Simulation summary

We ran PBEsol on the barium aluminum gallium oxide BaAlGaO$_{4}$ [#9] and found that its speed of sound (longitudinal, polycrystalline) is 5.334 km s⁻¹, its polycrystalline shear wave velocity is 2.816 km s⁻¹ and its θ$_{D}$^el is 378.9 K.

We ran PBEsol on the manganese ruthenium phosphide MnRuP$_{4}$ [#10] and found that its speed of sound (longitudinal, polycrystalline) is 7.922 km s⁻¹, its polycrystalline shear wave velocity is 4.775 km s⁻¹ and its θ$_{D}$^el is 658.2 K.

When the yttrium aluminum carbide Y$_{6}$Al$_{2}$C [#225] is calculated with r²SCAN, the speed of sound (longitudinal, polycrystalline) is 5.308 km s⁻¹, the polycrystalline shear wave velocity is 3.248 km s⁻¹ and the θ$_{D}$^el is 363.3 K.

We ran MACE-MPA-0 (machine-learned potential) on TiVZn4 [F-43m] (remark: not the ground state) and found that its speed of sound (longitudinal, polycrystalline) is 5.617 km s⁻¹, its polycrystalline shear wave velocity is 3.159 km s⁻¹ and its θ$_{D}$^el is 428.5 K.